Formula; Symmetry; Case; Functional; Remark; Result
rutile vanadium(IV) oxide; -; +2.25% shear deformation between [001] and [110]; LDA (VWN); -; net spin moment 0.32 Bohr magnetons per atom
Ti3PtSi4; Pm, no. 6; -; r²SCAN; doubtful: it includes the strain energy of another functional's geometry; formation energy -0.59 eV per atom